r2SCAN ΔSCF on r2SCAN+rVV10 geometries run on amorphous SiO2 with 4.1 OH groups/nm², C atom (bonded to H and 2 C; one of 4 alike) of intact adsorbed MgCp2, coverage 0.69 per nm² (remark: not checked against measurements; one small patch, and a learned potential made the glass; the surface is metastable, as it has a lower form; partly dissociated, with a bond stretched by over 18%) finished: C 1s binding energy shift relative to C bonded to H, 2 C and Mg in gas-phase MgCp2 = -1.25 eV, initial-state part of the C 1s shift (relative to C bonded to H, 2 C and Mg in gaseous MgCp2) = -0.57 eV, final-state (screening) part of the C 1s shift (relative to C bonded to H, 2 C and Mg in gaseous MgCp2) = -0.68 eV